Sn(SO₃)₂ (tin(IV) sulfite) in P2₁/c, no. 14, valence-band holes
functional: HSE06 with spin–orbit coupling
Seebeck coefficient at 900 K (doping 1e+18 per cm³): 738 μV/K
Seebeck coefficient at 900 K (doping 1e+19 per cm³): 540 μV/K
Seebeck coefficient at 900 K (doping 1e+20 per cm³): 343 μV/K
Seebeck coefficient at 900 K (doping 1e+21 per cm³): 154 μV/K

ZnMgSe₂ in Pna2₁, no. 33, 300 K
functional: r²SCAN+rVV10
median free path (heat carriers): 130 nm
median speed (heat carriers): 2.1 km/s
median lifetime (heat carriers): 64 ps